| Formula | Space group | Theory | Remark | Mean atomic volume [Å³ per atom] |
|---|---|---|---|---|
| Ti5Si | Cmmm | GGA-PBEsol | doubtful: it relaxed to a cell whose proportions differ from the given one's by over 8% | 16 |
| TaAu5 | P4/mmm | TM | - | 17 |